Pca2_1 HfO2 (100) slab in vacuum (6 cation layers), polar axis c, 1×2 cell, bare, doped with 1 Ce for Hf per 51 Å² cell, dopants in the middle layers
functional: r²SCAN+rVV10
remark: not checked against measurements
avg. effective CN of Ce: 6.6
mean distance from Ce to its bonded neighbours: 2.256 Å
average Bader charge of Ce: 2.39 e
average change in bond vectors far from the dopants: 0.02 Å